Simulation summary

| formula | case | method | remark | result |
|---|---|---|---|---|
| amorphous SiO2 with an areal OH density of 4.1 groups/nm² | reaction O-SiH3* + H2O → O-SiH2(OH)* + H2 (co-reactant's ligand exchange; following O-H* + SiH3(NiPr2) → O-SiH3* + HNiPr2; the grafted Si is bonded to one O of the surface), surface cell area 1.45 nm² | r²SCAN+rVV10 | one patch of a glass that a learned potential made | ΔZPE‡ (transition state minus adsorbed state) -0.08 eV; difference in zero-point energy between the transition state and the separated reactants 0.02 eV; zero-point energy correction to the adsorption energy before reaction 0.11 eV; ZPE correction to the reaction energy, separated reactants → separated products -0.08 eV |
| otherwise H-covered Si(001)-2×1 with unrebonded SB steps | reaction AsH2* + H* → AsH* + H2(g) (elimination from an adsorbed fragment; the group's H leaves with the other site's H, and its As atom bonds to that site) at two neighbouring atoms of a step's edge (Si-AsH2 and Si-H), 4.73 nm² cell | r²SCAN+rVV10 | - | ZPE correction to Ea (initial state of the path as reference) -0.10 eV; zero-point vibrational energy (ZPVE) correction to the reaction energy for forming the separated products -0.13 eV |
| fluorinated monoclinic HfO2(-111), with 18.3 F per nm² | ligand transfer F* + AlCl(CH3)2 → CH3* + AlFCl(CH3), which hands CH3 to a top Hf atom (originally bonded to 5 F and 3 O; already with 1 CH3 in place of as many F), 1.31 nm² cell | r²SCAN+rVV10 | the starting surface has a lower form; the surface is metastable, as it has a lower form | zero-point energy correction to the activation barrier, relative to the adsorbed state 0.01 eV; ΔZPE‡ (separated reactants → TS) 0.07 eV; zero-point correction to the adsorption energy before reaction 0.07 eV |
| otherwise adsorbate-free Si0.5Ge0.5(001) 2×1 surface, epitaxially strained to Si (−2.0%) | reaction H* + H* → H2(g) (recombinative desorption) at the two atoms of one dimer (Si-H and Ge-H), surface cell area 2.36 nm² | r²SCAN+rVV10 | one random arrangement of the alloy; other bonds change too; the reference surface relaxed to a lower form; the surface rearranged as it relaxed | change in activation barrier due to zero-point energy -0.09 eV; zero-point vibrational energy (ZPVE) correction to the reaction energy for forming the separated products -0.15 eV |
| 4H-SiC(000-1) with bilayer-height steps and H termination away from the reaction site | reaction C3H8(g) → CH(CH3)2* + H* (dissociative adsorption; CH(CH3)2 goes to the Si atom and H to the C atom) at an atom of a step's edge and the lower terrace's nearest (bare Si and bare C), surface cell area 2.62 nm² | r²SCAN+rVV10 | - | ΔZPE‡ (transition state minus adsorbed state) -0.15 eV; difference in zero-point energy between the transition state and the separated reactants -0.16 eV; zero-point energy correction to the adsorption energy before reaction 0.00 eV; difference in zero-point energy between the product and the separated reactants (product minus reactants) 0.00 eV |
| Ge(100) 2×1 with both atoms of every dimer bearing one Cl | etch step (*Ge)2GeCl2 + Cl2(g) → (*Ge)GeCl3 + *GeCl (Cl2 breaking the Ge-Ge back bond; once the site has reacted with 1 Cl2), surface unit cell of 1.28 nm² | r²SCAN+rVV10 | includes the strain of a crowded layer | zero-point energy correction to the activation barrier, relative to the adsorbed state -0.01 eV; ΔZPE‡ (separated reactants → TS) 0.01 eV; zero-point correction to the adsorption energy before reaction 0.01 eV; reaction ZPE change, ΔZPE_rxn (product minus separated reactants) 0.03 eV |